DFT results

- CuNi2Au3Ag3In6 (R3): PET-OMat-S (machine-learned potential) heat of formation -0.07 eV/atom
- AgGaSTe (I2<sub>1</sub>2<sub>1</sub>2<sub>1</sub>, orthorhombic): r2SCAN heat of formation -0.45 eV/atom
- Nd<sub>2</sub>Al<sub>2</sub>SiGe<sub>3</sub> (P3m1, trigonal): MACE-MPA-0 (machine-learned potential) heat of formation -0.50 eV/atom
- Ba<sub>8</sub>SrCa<sub>3</sub>N<sub>4</sub>Bi<sub>4</sub> (I4/mmm, tetragonal): PBEsol heat of formation -0.89 eV/atom
- InGa2AlAs4 (I-4): PBEsol+D3(BJ) (remark: doubtful: it includes the strain energy of another functional's geometry) heat of formation -0.25 eV/atom
- Pd<sub>3</sub>AuSn<sub>6</sub> (R-3m, rhombohedral): PBEsol heat of formation -0.41 eV/atom
- Ca3PdGa3Ge2 (P-62m): r²SCAN+SOC heat of formation -0.69 eV/atom
- TaRhAl<sub>2</sub> (P4/mmm, tetragonal): HSE06 (remark: doubtful: it includes the strain energy of another functional's geometry) heat of formation -0.82 eV/atom